When Ta diffusion along the coincidence interface of Mo(001) with TiN(001) (periodic interface cell with 8:9 surface cells, 45° between the lattices, TiN strain -0.7% × -0.7%) is calculated with r2SCAN (remark: this method missed its lab check; an idealized interface), the migration barrier of the pair of substitutional Ta and a vacancy on Mo sites (along [010]) is 1.95 eV and the migration barrier of the pair of substitutional Ta and a vacancy on Mo sites (along [-100]) is 1.95 eV. We ran RPBE on Ta diffusion along the Σ3(111)[1-10] symmetric tilt GB in bcc Mo (remark: the same calculation in r2SCAN missed its lab check) and found that its migration barrier of the pair of substitutional Ta and a vacancy on Mo sites (along [1-10]) is 1.31 eV, its migration barrier of the pair of substitutional Ta and a vacancy on Mo sites (along [11-2]) is 1.31 eV, its migration barrier of the Ta interstitial or interstitialcy (along [1-10]) is 2.03 eV and its migration barrier of the Ta interstitial or interstitialcy (along [11-2]) is 2.03 eV.